Task: estimate the DFT (r2SCAN) result for Au<sub>3</sub>Sb(111) [Pmmn].
Answer: surface energy γ 0.49 J m-2

Task: estimate the DFT (r2SCAN) result for Li<sub>2</sub>CaAu<sub>3</sub>(20-23) [P6<sub>3</sub>/mmc].
Answer: surface energy γ 0.79 J m-2